Q: What does r²SCAN give for Cu2As (space group P4/nmm)?
A: The density ρ is 8.00 g/cc, the E_hull (compound itself excluded from the hull) is 14 meV per atom, the cohesive energy of the solid is 3.54 eV per atom and the total density of states (TDOS) at EF is 0.323 per eV per atom.

Q: What does r²SCAN give for orthorhombic Bi3Tl3Sr2 (space group Fmmm)?
A: The computed band gap is 0.00 eV.

Task: estimate the r²SCAN result for monoclinic MnLiGe2O6 (space group C2/c).
Answer: volume per atom 10.7 Å3/atom

Task: estimate the GGA-PBE result for orthorhombic Ta4LaB4 (space group Immm).
Answer: density ρ 12.14 g/cc, E_hull (compound itself excluded from the hull) 215 meV per atom, cohesive energy of the solid 7.38 eV per atom and total density of states (TDOS) at EF 0.66 per eV per atom

Q: What does r2SCAN+D3 give for (H3P2O2Cl3)(HCl)2 (space group P1)?
A: The volume per atom is 18.6 Å3/atom.

Q: What does r²SCAN give for tetragonal AuNaF4 (space group P4_2/m)?
A: The ε∞ (r2SCAN) is 2.07.

Q: What does r²SCAN give for Cr4O5 (space group I-4m2)?
A: The net spin moment is 0.00 Bohr magnetons per atom.

Q: What does r²SCAN give for hexagonal BeMgSi (space group P6_3/mmc)?
A: The density ρ is 2.19 g/cc, the E_hull (compound itself excluded from the hull) is 110 meV per atom, the cohesive energy of the solid is 3.38 eV per atom and the total density of states (TDOS) at EF is 0.13 per eV per atom.

Task: estimate the r²SCAN result for monoclinic UCuO4 (space group P2_1/c).
Answer: volume per atom 13.1 Å3/atom

Q: What does r²SCAN give for hexagonal CuNaS (space group P6_3/mmc)?
A: The net spin moment is 0.00 Bohr magnetons per atom.

Task: estimate the GGA-PBE result for hexagonal HgAuCs (space group P6_3/mmc).
Answer: net spin moment 0.00 Bohr magnetons per atom

Q: What does r2SCAN+U give for kagome-staircase V2Ni3O8?
A: The current spin polarization along the optimal direction is 0.0 %, the maximum altermagnetic splitting ΔE_max is 0.00 eV, the average AM spin splitting is 0.000 eV and the E(lowest non-altermagnetic order) − E(lowest altermagnetic order) is 0.0 meV per magnetic atom.